| Crystal | Symmetry | Method | Im ε_inter at ħω = 3 eV | Im ε_inter at ħω = 5 eV |
|---|---|---|---|---|
| hexagonal Pt3Yb5 | P6_3/mcm | r²SCAN | 7.8 | 6.6 |
| ScCoNiZn | F-43m | r²SCAN | 9.9 | 9.1 |